Calculated properties

Q: What does DFT (r2SCAN) give for the (10-10) surface of MnCo in P-3m1 (4.2 Å film)?
A: The magnetization M is 2.8 μ_B/atom.

Task: estimate the r2SCAN+SOC result for MoAl in P4/nmm.
Answer: electronic density of states near the Fermi level (within about 0.2 eV) 0.441 states/eV per atom and mean Fermi velocity ⟨v_F⟩ 4.581 10⁵ m/s

Q: What does DFT (r2SCAN) give for the (100) surface of PdAg3 in Pmmn (7.0 Å film) (remark: doubtful)?
A: The electronic density of states near the Fermi level (within about 0.2 eV) is 0.309 states/eV per atom.

Q: What does optB88-vdW give for Mg₃Nb₆O₁₁ in P-3m1?
A: The theoretical energy separation between the highest filled and lowest empty states is 0.174 eV.

Task: estimate the PET-OMat-S (machine-learned potential) result for Ta₄MnNb₅Ni₂ in C2/m.
Answer: polycrystalline transverse sound velocity 2.320 km s⁻¹ and Debye temperature Θ_D from the average sound velocity 303.7 K

Q: What does DFT (r2SCAN) give for a neutral Cr vacancy in Nb2WCrC2 in P4mm (24-atom cell)?
A: The maximum atomic displacement in the host lattice is 0.109 Å.

Task: estimate the rVV10 result for a sheet of VTe2H in R3m (1 layer).
Answer: hole effective mass m_h* harmonically averaged over directions 0.361 mₑ

Q: What does EAM (force field) give for Ta₃WCo₆ in P1 (remark: doubtful: it relaxed to a cell whose proportions differ from the given one's by over 8%)?
A: The volume per atom is 13 Å3/atom.

Task: estimate the HISS result for the (110) surface plane of Hg₂InSe in C2/m (film thickness 3.9 Å).
Answer: ionization potential (IP) 5.0 eV

Q: What does DFT (r2SCAN) give for the point defect Sn_Ga in TiIrZnGa in F-43m (1/8 substitution)?
A: The ΔE_sub is 1.2 eV.

Task: estimate the DFT-PBEsol result for GeN₃Br in P2₁/m.
Answer: mean Ge–neighbor distance (5 nearest neighbors) 2.606 Å

Q: What does DFT (LDA) give for the point defect V_Fe⁰ in Mg₂FeO₄ in I4₁/amd (28 atoms/cell)?
A: The electronic density of states near the Fermi level (within about 0.4 eV) is 0.368 states/eV per atom, the spin polarisation of the electronic states near the Fermi level is 50.47 %, the net spin magnetic moment per cell is 7.985 μB and the maximum spin magnetic moment on a single atom is 3.229 μB.

Q: What does hybrid DFT (HSE06) give for the (010) surface plane of SnSiGe₂ in Pmc2₁ (14.2-Å-thick slab passivated with hydrogen)?
A: The ionization potential (IP) is 4.5 eV.

Q: What does optB88-vdW give for P substituting for S (site 1 of 4) in Mg2Pb5S7 in C2/m (1 in 21)?
A: The theoretical largest gap near E_F is 0.324 eV and the theoretical energy separation between the highest filled and lowest empty states is 0.000 eV.

Q: What does r2SCAN+D3(BJ) give for the (010) surface of GaO in Immm (9.9 Å film)?
A: The surface energy per unit area is 0.7 J/m^2.

Task: estimate the PET-OMAD-S (machine-learned potential) result for Y₃Pt₂Cd₄ in C2/m.
Answer: Debye temperature Θ_D from the average sound velocity 208.5 K

Task: estimate the hybrid DFT (HSE06) result for the (10-10) surface plane of NiPtBi₂ in P-3m1 (film thickness 11.1 Å).
Answer: electronic density of states near the Fermi level (within about 0.2 eV) 0.420 states/eV per atom

Q: What does r2SCAN+SOC give for the point defect Sbᵢ⁰ in Sr₂Ag₄SbAs₃ in P-4m2 (30 atoms/cell)?
A: The electronic density of states near the Fermi level (within about 0.4 eV) is 0.222 states/eV per atom.

Q: What does rMS-RPBEl give for Sc6CuTe2 in P-62m?
A: The theoretical VBM–CBM gap is 0.0 eV.

Q: What does hybrid DFT (HSE06) give for the point defect Pb_Ge in TaGe₂ in P3₂12 (1/18 substitution)?
A: The ΔE_sub is 2.0 eV.

Q: What does HISS give for the (100) surface plane of W₅Mo₄ in C2/m (film thickness 18.9 Å) (remark: doubtful: it includes the strain energy of another functional's geometry)?
A: The surface energy per unit area is 4.8 J/m^2.

Task: estimate the hybrid DFT (HSE06) result for Ti substituting for Nb (site 2 of 2) in MnNb2S4Se2 in P3m1 (1 in 8) (remark: not the ground state; doubtful: the cells may differ in a second way, such as a distortion that only some of them made, so their differences needn't come from the stated change).
Answer: net spin magnetic moment per cell 18.45 μB and maximum spin magnetic moment on a single atom 3.748 μB

Task: estimate the HSEsol result for a 2D sheet of Na₂ZrCl₆ in R-3 (thickness 1 layer).
Answer: electron affinity 4.0 eV

Q: What does DFT (r2SCAN) give for Y₆CoSn₂ in P31m?
A: The unit-cell edge length a is 8.185 Å and the c is 4.221 Å.